DFT results

## fluorite CaF$_2$, ruthenium atom occupying a calcium lattice site
r2SCAN results
remark: this charge state isn't settled
minimum Ru–F interatomic distance in charge state +4: 1.93 Å
Ru off-site displacement, q = +4: 0.02 Å
minimum Ru–F interatomic distance in charge state +3: 2.01 Å
Ru off-site displacement, q = +3: 0.00 Å
minimum Ru–F interatomic distance in charge state +2: 2.06 Å
Ru off-site displacement, q = +2: 0.00 Å

## rhombohedral AlF$_3$, ruthenium atom occupying an aluminum lattice site
DD-RSH-CAM results
minimum Ru–F interatomic distance in charge state +2: 1.81 Å
Ru off-site displacement, q = +2: 0.00 Å
minimum Ru–F interatomic distance in charge state +1: 1.83 Å
Ru off-site displacement, q = +1: 0.01 Å
minimum Ru–F interatomic distance in charge state 0: 1.94 Å
Ru off-site displacement, q = 0: 0.00 Å